Simulation summary

According to transition-state theory on r2SCAN+rVV10, the reaction O-[C3H9Si]* + MoCl5 → O-MoCl4* + [C3H9Si]Cl at a full inhibitor layer of (dimethylamino)trimethylsilane (bound by SiMe3(NMe2) + H* → SiC3H9* + C2H7N; 2.7 per nm²), less one molecule per cell, on amorphous Al2O3 with 7.2 OH per nm² (1.11 nm² cell, gas at 10 Pa) (remark: not checked against measurements; one patch of a glass that a learned potential made; the slab has a lower form; with estimated vibrations) has a log10(A / s⁻¹) for the reaction from the adsorbed state at 400 °C of 13.2 and a base-10 logarithm of the unimolecular rate constant from the adsorbed state in s⁻¹ at 400 °C of 0.7.
According to transition-state theory on r2SCAN+rVV10, the reaction O-H* + Hf(MeCp)2Me2 → O-Hf(MeCp)Me2* + MeCpH (Hf(MeCp)2Me2 = dimethylbis(methylcyclopentadienyl)hafnium) at a full inhibitor layer of (dimethylamino)trimethylsilane (bound by SiMe3(NMe2) + H* → SiC3H9* + C2H7N; 2.5 per nm²) on amorphous HfO2 with 6.7 OH per nm² (1.19 nm² cell, gas at 10 Pa) (remark: not checked against measurements; from a constrained structure, not a true saddle; one patch of a glass that a learned potential made; with estimated vibrations) has a log10(A / s⁻¹) for the reaction from the adsorbed state at 250 °C of 11.9 and a base-10 logarithm of the unimolecular rate constant from the adsorbed state in s⁻¹ at 250 °C of -24.3.
At the transition-state theory on r2SCAN+rVV10 level, the reaction toluidine → C7H8N* + H* (by C-H scission, with the H going to the surface's N; toluidine = p-toluidine) on clean (100)-oriented TiN surface (1.16 nm² cell, gas at 10 Pa) (remark: this method missed its lab check on sticking probabilities; with estimated vibrations) shows a log10(A / s⁻¹) for the reaction from the adsorbed state at 250 °C of 13.2 and a base-10 logarithm of the unimolecular rate constant from the adsorbed state in s⁻¹ at 250 °C of 2.0.
According to transition-state theory on r2SCAN+rVV10, the reaction [C6H17N2Si]* + RuCpEt(CO)2 → [C6H17N2Si]Ru(C5H5)Et(CO)* + CO (RuCpEt(CO)2 = dicarbonyl(cyclopentadienyl)(ethyl)ruthenium) at a full inhibitor layer of bis(dimethylamino)dimethylsilane (bound by SiMe2(NMe2)2 → SiC6H17N2* + ½ H2; 1.9 per nm²) on clean Ru(0001) (1.57 nm² cell, gas at 10 Pa) (remark: not checked against measurements; an unconfirmed saddle; with estimated vibrations) has a log10(A / s⁻¹) for the reaction from the adsorbed state at 250 °C of 11.1 and a base-10 logarithm of the unimolecular rate constant from the adsorbed state in s⁻¹ at 250 °C of -11.0.
At the transition-state theory on r2SCAN+rVV10 level, the reaction O-H* + Hf(NMe2)4 → O-Hf(NMe2)3* + HNMe2 (Hf(NMe2)4 = tetrakis(dimethylamido)hafnium) at a full inhibitor layer of butylphosphonic acid (bound by BuPO3H2 + OH* → PC4H10O3* + H2O; 0.7 per nm²) on methylated amorphous SiO2 (a model of SiOCH), with 2.8 Si-CH3 and 1.4 OH per nm² (1.45 nm² cell, gas at 10 Pa) (remark: not checked against measurements; from a constrained structure, not a true saddle; one patch of a glass that a learned potential made; the slab may have a lower form; the top may be a constrained point on the way into the layer; with estimated vibrations) shows a log10(A / s⁻¹) for the reaction from the adsorbed state at 250 °C of 9.9 and a base-10 logarithm of the unimolecular rate constant from the adsorbed state in s⁻¹ at 250 °C of 5.4.
At the transition-state theory on r2SCAN+rVV10 level, the reaction MoCp2H2 → C10H11Mo* + H* (by C-H scission; MoCp2H2 = bis(cyclopentadienyl)dihydridomolybdenum) at a full inhibitor layer of (dimethylamino)trimethylsilane (bound by SiMe3(NMe2) → SiC5H14N* + ½ H2; 2.0 per nm²) on clean W(110) (1.48 nm² cell, gas at 10 Pa) (remark: not checked against measurements; from a constrained structure, not a true saddle; other bonds change too; the inhibitors move aside, over an unknown barrier; the top may be a constrained point on the way into the layer; with estimated vibrations) shows a log10(A / s⁻¹) for the reaction from the adsorbed state at 250 °C of 12.4 and a base-10 logarithm of the unimolecular rate constant from the adsorbed state in s⁻¹ at 250 °C of -5.2.
At the transition-state theory on r2SCAN+rVV10 level, the reaction Hf(MeCp)2Me2 → Hf(MeCp)2Me* + Me* (Hf(MeCp)2Me2 = dimethylbis(methylcyclopentadienyl)hafnium) on hydroxylated ZrO₂(-111) in the monoclinic phase, with 4.5 bridging OH/nm² (1.33 nm² cell, gas at 10 Pa) (remark: this method missed its lab check on sticking probabilities; with estimated vibrations) shows a log10(A / s⁻¹) for the reaction from the adsorbed state at 250 °C of 12.1 and a base-10 logarithm of the unimolecular rate constant from the adsorbed state in s⁻¹ at 250 °C of 5.8.
According to transition-state theory on r2SCAN+rVV10, the reaction [C2H3O2]* + WF6 → F* + [C2H3O2]WF5 at a full inhibitor layer of acetic acid (bound by AcOH + NH2* → C2H3O2* + NH3; 4.3 per nm²), less one molecule per cell, on a-Si₃N₄ slab terminated by NH₂ (4.3 nm⁻²) and NH (4.3 nm⁻²) (1.16 nm² cell, gas at 10 Pa) (remark: not checked against measurements; a higher saddle may lie on the way; an unconfirmed saddle; its edge-sharing tetrahedra may be unusually reactive; one patch of a glass that a learned potential made; the slab has a lower form; with estimated vibrations) has a log10(A / s⁻¹) for the reaction from the adsorbed state at 400 °C of 13.3 and a base-10 logarithm of the unimolecular rate constant from the adsorbed state in s⁻¹ at 400 °C of 0.4.
According to transition-state theory on r2SCAN+rVV10, the reaction GeH4 → GeH3* + H* (opening one of the surface's Si-Si bonds) on H-passivated Si(110) with a single H bonded to every outermost Si atom (1.25 nm² cell, gas at 10 Pa) (remark: this method missed its lab check on sticking probabilities; with estimated vibrations) has a log10(A / s⁻¹) for the reaction from the adsorbed state at 250 °C of 11.6 and a base-10 logarithm of the unimolecular rate constant from the adsorbed state in s⁻¹ at 250 °C of -11.9.
At the transition-state theory on r2SCAN+rVV10 level, the reaction Mo(PhEt)2 → Mo(PhEt)* + PhEt* (Mo(PhEt)2 = bis(ethylbenzene)molybdenum) at a full inhibitor layer of butanethiol (bound by BuSH → C4H9S* + ½ H2; 5.9 per nm²) on clean Mo(110) (1.54 nm² cell, gas at 10 Pa) (remark: not checked against measurements; a surface atom is drawn up, over an unknown barrier; from a constrained structure, not a true saddle; the top may be a constrained point on the way into the layer; with estimated vibrations) shows a log10(A / s⁻¹) for the reaction from the adsorbed state at 250 °C of 12.5 and a base-10 logarithm of the unimolecular rate constant from the adsorbed state in s⁻¹ at 250 °C of -77.7.
At the transition-state theory on r2SCAN+rVV10 level, the reaction [C4H9S]* + AlMe2(OiPr) → Me* + [C4H9S]AlMe(OiPr) (AlMe2(OiPr) = isopropoxodimethylaluminium) at a full inhibitor layer of butanethiol (bound by BuSH → C4H9S* + ½ H2; 6.1 per nm²) on clean Cu(111) (1.48 nm² cell, gas at 10 Pa) (remark: not checked against measurements; from a constrained structure, not a true saddle; with estimated vibrations) shows a log10(A / s⁻¹) for the reaction from the adsorbed state at 250 °C of 11.8 and a base-10 logarithm of the unimolecular rate constant from the adsorbed state in s⁻¹ at 250 °C of -22.1.